Simulation summary

mBEEF gives Ti2SbTe2 (R-3m) a near-Fermi-level density of states (DOS, window half-width ≈ 0.2 eV) of 0.580 states/eV per atom.
r²SCAN+D3(BJ) predicts that a Nb_V center in triclinic Ag₂VAsO₆ (P-1) (1 in every 4 substituted) (remark: doubtful: it includes the strain energy of another functional's geometry) has an energy of substitution of -1.0 eV.
r²SCAN+rVV10+SOC predicts that a V_S× center (site 8 of 9) in trigonal ordered Hf₀.₈Zr₀.₂S₁.₈Te₀.₂ (P3m1) (45-atom supercell, referenced to the pure elements) (remark: doubtful: it includes the strain energy of another functional's geometry) has a formation enthalpy of 4.0 eV.
DFT (r2SCAN) predicts that a V_Ta× center (next to 6 Co and 6 Ru) in monoclinic Ta₂NbRu₄Co₅ (Pm) (24-atom host supercell) has a near-Fermi-level density of states (DOS, window half-width ≈ 0.4 eV) of 1.208 states/eV per atom.
v2-sregTM gives the (10-11) face of rhombohedral Co₂Sb₃ (R-3c) (10.5-Å-thick slab) a work function Φ of 4.6 eV.
HSE12s predicts that a v_N× center (5-fold site) in orthorhombic Ca₂VN₃ (Cmc2₁) (36-atom host supercell) (remark: doubtful) has a computed maximum bandgap in the neighbourhood of the Fermi energy of 1.688 eV.
GAM predicts that the (001) surface of BaTiO3 (C2/m) (18.1 Å film) has an ionisation energy of 5.9 eV.
r²SCAN+D3(BJ) predicts that monoclinic ordered InSe₀.₇₅S₀.₂₅ (P2/m) has a ΔE_f of -0.7 eV per atom.